Computed values

substitutional Pd on the Rh site 0.5 Å below the Si-terminated (011) surface of MnP-type RhSi, axes b < a < c
functional: rev-vdW-DF2
Pd height above the topmost atoms of the clean surface: -0.44 Å
displacement Δr of Pd from its nominal lattice site: 0.09 Å
Pd–Si nearest-neighbour distance: 2.42 Å
Pd–Rh nearest-neighbour distance: 2.79 Å
Pd Bader charge: -0.64 e
largest atomic displacement in the host lattice: 0.07 Å